Computed values

BHF2* on Mo(111)
functional: rev-vdW-DF2
zero-point energy change on adsorption: -0.03 eV
net Bader charge on the adsorbate: -0.82 e
work function change on adsorption (one adsorbate per 1.2 nm²): 0.23 eV
highest harmonic wavenumber of the adsorbate: 1806 cm-1

MeCpH adsorbed on Ir(111), MeCpH: 1-methylcyclopentadiene
functional: rev-vdW-DF2
zero-point energy change on adsorption: 0.03 eV
net Bader charge on the adsorbate: -0.09 e
work function change on adsorption (one adsorbate per 1.03 nm²): -1.09 eV
highest harmonic wavenumber of the adsorbate: 3012 cm-1

CO adsorbed on Ru(10-11)
functional: rev-vdW-DF2
zero-point energy change on adsorption: 0.04 eV
net Bader charge on the adsorbate: -0.57 e
work function change on adsorption (one adsorbate per 0.93 nm²): 0.36 eV
highest harmonic wavenumber of the adsorbate: 1580 cm-1

SiH2Cl2 adsorbed on the TiSi2 (131) facet terminated by silicon and titanium (C54 structure, a axis shortest, c axis longest)
functional: rev-vdW-DF2
remark: some starts fell apart, so it may be short-lived
zero-point energy change on adsorption: -0.05 eV
net Bader charge on the adsorbate: -0.87 e
work function change on adsorption (one adsorbate per 1.11 nm²): 0.53 eV
highest harmonic wavenumber of the adsorbate: 2104 cm-1

MoO2Br on Si-terminated tetragonal MoSi2(112)
functional: rev-vdW-DF2
remark: the surface itself rearranges
zero-point energy change on adsorption: 0.04 eV
net Bader charge on the adsorbate: -1.77 e
work function change on adsorption (one adsorbate per 1.24 nm²): 0.65 eV
highest harmonic wavenumber of the adsorbate: 607 cm-1